Crystal	Space group	Case	Functional	Remark	Result
HfZrO₄ (HZO)	Pc, #7	C_O-Ga_Hf, polar orthorhombic phase, Hf and Zr in alternate (001) planes, charge 0, spin 1/2, on the O site with 2 Hf and 1 Zr at a mean 2.11 Å, about C1 symmetry, nucleus: Hf with 7 O at 2.09 to 2.29 Å, 3.06 Å from the atom with the most spin	HSE06	this charge is never the stable one	net spin on the atom (in its Voronoi cell) 0.008 electrons; net s spin on the atom (in its PAW sphere) 0.001 electrons; net p spin on the atom (in its PAW sphere) 0.001 electrons; net d spin on the atom (in its PAW sphere) 0.008 electrons
m-hafnium oxide	-	Ba_Hf-W_Hf, charge -2, spin 1, about C1 symmetry, nucleus: Hf with 7 O at 1.93 to 2.48 Å, 3.53 Å from the atom with the most spin	HSE06	-	net spin on the atom (in its Voronoi cell) 0.018 electrons; net p spin on the atom (in its PAW sphere) 0.001 electrons; net d spin on the atom (in its PAW sphere) 0.017 electrons